Computed values

Compound; Symmetry; System; Method; Remark; Result
RhSi (rhodium silicide); P213; freestanding 1.3-nm-diameter nanowire oriented along the [111] direction, 84 atoms per repeat, as Rh42Si42, 300 K, current along the wire; PBEsol on rescaled r2SCAN geometries; "not checked against measurements; partly reconstructed from the ideal cut"; "ballistic conductance 1.97 G₀; ballistic conductance per cross-sectional area 0.115 ×10¹⁵ S/m²; ratio to the bulk's ballistic conductance per area 1.12; ratio to the bulk's conductivity (at the same constant relaxation time) 0.372"
AlCu3; Pmmn; freestanding 0.74-nm-diameter nanowire oriented along the [001] direction, with the a axis shorter than b, 16 atoms per repeat, as Al4Cu12, 300 K, current along the wire; DFT-r2SCAN; not checked against measurements; "ballistic conductance 4.98 G₀; ballistic conductance per cross-sectional area 0.897 ×10¹⁵ S/m²; ratio to the bulk's ballistic conductance per area 0.951; ratio to the bulk's conductivity (at the same constant relaxation time) 0.758"
PdSi (palladium monosilicide); Pnma; freestanding 0.99-nm-diameter nanowire oriented along the [010] direction, 18 atoms per repeat, as Pd9Si9, 300 K, current along the wire; RPBE on rescaled r2SCAN geometries; not checked against measurements; "ballistic conductance 4.64 G₀; ballistic conductance per cross-sectional area 0.455 ×10¹⁵ S/m²; ratio to the bulk's ballistic conductance per area 0.937; ratio to the bulk's conductivity (at the same constant relaxation time) 0.631"
AlOs; Pm-3m; freestanding 0.57-nm-diameter nanowire oriented along the [111] direction, 10 atoms per repeat, as Al5Os5, 300 K, current along the wire; RPBE on rescaled r2SCAN geometries; "not checked against measurements; partly reconstructed from the ideal cut; functionals differ widely on its moments"; "ballistic conductance (Fermi level shifted by -0.2 eV) 2.80 G₀; ballistic conductance (Fermi level shifted by -0.1 eV) 2.49 G₀; ballistic conductance (Fermi level shifted by +0.1 eV) 2.53 G₀; ballistic conductance (Fermi level shifted by +0.2 eV) 1.89 G₀"
Nb3Al (triniobium aluminide); Pm-3n; freestanding 0.63-nm-diameter nanowire oriented along the [111] direction, 16 atoms per repeat, as Al4Nb12, 300 K, current along the wire; PBEsol on rescaled r2SCAN geometries; "not checked against measurements; partly reconstructed from the ideal cut; functionals differ widely on its moments; its moments gain little, and may vanish with more k-points; gapped, so only thermal carriers conduct and the value is very unsure"; "ballistic conductance 0.407 G₀; ballistic conductance per cross-sectional area 0.103 ×10¹⁵ S/m²; ratio to the bulk's ballistic conductance per area 0.102; ratio to the bulk's conductivity (at the same constant relaxation time) 0.0411"
TiSi2 (titanium disilicide); Cmcm; freestanding 1.36-nm-diameter nanowire oriented along the [100] direction, 36 atoms per repeat, as Ti12Si24, 300 K, current along the wire; PBEsol on rescaled r2SCAN geometries; "not checked against measurements; functionals differ widely on its moments; its moments gain little, and may vanish with more k-points"; "ballistic conductance (Fermi level shifted by -0.2 eV) 7.91 G₀; ballistic conductance (Fermi level shifted by -0.1 eV) 9.16 G₀; ballistic conductance (Fermi level shifted by +0.1 eV) 6.68 G₀; ballistic conductance (Fermi level shifted by +0.2 eV) 6.75 G₀"
Al3Pd2; P-3m1; freestanding 0.44-nm-diameter nanowire oriented along the [0001] direction, 5 atoms per repeat, as Al3Pd2, 300 K, current along the wire; DFT-r2SCAN; "not checked against measurements; very sensitive to the Fermi level"; "ballistic conductance (Fermi level shifted by -0.2 eV) 1.61 G₀; ballistic conductance (Fermi level shifted by -0.1 eV) 1.04 G₀; ballistic conductance (Fermi level shifted by +0.1 eV) 1.86 G₀; ballistic conductance (Fermi level shifted by +0.2 eV) 1.84 G₀"
AuAl2; Fm-3m; free-standing 0.77 nm diameter [110] nanowire, 11 atoms per repeat, as Al7Au4, 300 K, current along the wire; DFT-r2SCAN; not checked against measurements; "ballistic conductance 4.55 G₀; ballistic conductance per cross-sectional area 0.754 ×10¹⁵ S/m²; ratio to the bulk's ballistic conductance per area 1.06; ratio to the bulk's conductivity (at the same constant relaxation time) 0.954"